Simulation summary

Be2Zn3CdSeS3Te2 (P1) was studied in HSE06, where its ΔH$_f$ equals -0.76 eV/atom.
Within HSE06, HfHgSe$_2$ (R$\bar{3}$m) (remark: doubtful: it includes the strain energy of another functional's geometry) is found to have a ΔH$_f$ of -1.14 eV/atom.
Within SCAN+rVV10, YInBr$_6$ (C2) is found to have a ΔH$_f$ of -1.74 eV/atom.
Sn$_2$OFBr (Cmme) was studied in PBEsol, where its ΔH$_f$ equals -1.51 eV/atom.
Within r2SCAN, yttrium scandate (R3c) is found to have a ΔH$_f$ of -3.88 eV/atom.
Within HSE06, RbKNaAs (P63mc) is found to have a ΔH$_f$ of -0.39 eV/atom.
Within PBEsol, InTi$_2$AlSb$_4$ (R3m) is found to have a ΔH$_f$ of 0.00 eV/atom.
CuAg$_2$Pd (I4/mmm) was studied in HSE06, where its ΔH$_f$ equals -0.07 eV/atom.
Li$_2$AgAuHfS$_4$ (I222) was studied in LDA, where its ΔH$_f$ equals -1.01 eV/atom.
CaLaIr$_2$ (Fm$\bar{3}$m) was studied in PBEsol, where its ΔH$_f$ equals -0.27 eV/atom.
MgGe$_2$S$_2$Se (Immm) was studied in PET-OMat-S (machine-learned potential), where its ΔH$_f$ equals -0.56 eV/atom.
CaTi$_2$Cu$_3$ (P4/mmm) was studied in HSE06 (remark: doubtful), where its ΔH$_f$ equals 0.01 eV/atom.